{"compound": "orthorhombic CaTiO3", "space_group": "Pnma", "method": "DFT-r2SCAN", "volumetric mass density [g/cm^3]": 4.05, "ΔE vs. competing phases [meV/atom]": -32, "E_coh [eV atom⁻¹]": 6.51, "lab value": "density 4.01 g/cm³ (perovskite, from specific gravity)"}
{"compound": "ScAl₁₃N₁₄", "space_group": "P3", "method": "r²SCAN, for one domain at 0 K", "abs(d33) [pC/N]": 6.5}
{"compound": "Sc₁₁Rh₄Al₉", "space_group": "Cmmm", "method": "DFT-r2SCAN", "average volume per atom [Å³ per atom]": 18.7}
{"compound": "SnSb₂Te₄", "space_group": "R3m", "system": "(112̄0) surface plane", "method": "r²SCAN+rVV10", "specific surface energy [J/m^2]": 0.50}
{"compound": "AgAuGa₂Te₄", "space_group": "I4̄", "method": "r²SCAN+rVV10", "average volume per atom [Å³ per atom]": 29.8}
{"compound": "LiBe₂BO₄", "space_group": "Pc", "system": "temperature: 300", "method": "DFT-r2SCAN", "c-axis lattice thermal conductivity at 300 K from the Boltzmann transport equation with r2SCAN [W m⁻¹ K⁻¹]": 81.06}
{"compound": "AgAlSi₂AsP₃", "space_group": "P1", "system": "carriers: holes", "method": "full matrix elements in PBEsol, on HSE06's bands", "mobility of holes computed using the full matrix elements [cm²/(V s)]": 57}
{"compound": "SrZnTaN3", "space_group": "Cc", "method": "HSE06, of the electrons alone, at long wavelengths", "Δn": 0.096, "n": 2.287}